crystal	symmetry	system	functional	remark	theoretical band gap [eV]	experimental value
Be2ZnN2	P-3m1	-	HSE06	-	1.94	-
Fe4Sr4O11	Cmmm	-	r2SCAN+U	-	0.82	-
Zn2MgN2	P-3m1	-	HSE06	-	1.50	-
VCsF3	R-3m	-	r2SCAN+rVV10	-	2.90	-
Rb2AcBr5	Pnma	-	HSEsol	-	5.56	-
Zr2IBrCl2	P-1	-	r2SCAN+rVV10	-	0.29	-
C8N4S2	Imm2	-	r2SCAN+rVV10	-	1.97	-
Cu2ZrP2	P-3m1	-	HSEsol	-	0.00	-
PaYO4	I41/amd	-	HSE06	-	4.53	-
NbNaTe2	P63/mmc	-	HSE06	-	0.87	-
TiO2	Pbcn	start: r²SCAN	GW (G0W0@r2SCAN)	-	3.84	TiO2 (anatase, I41/amd): band gap = 3.28 eV (commercial powder, 9 m2/g)
Tm2SeS2	P1	-	HSE06	4f levels left out	2.84	-
TlAg2AsS4	I222	-	HSE06	-	1.58	-
WCsO2N	Pbcm	-	r2SCAN	-	3.19	-
PbAu2Sr6	Immm	-	r2SCAN	-	0.00	-
YTeCl	Pmmn	-	HSE06	-	1.88	-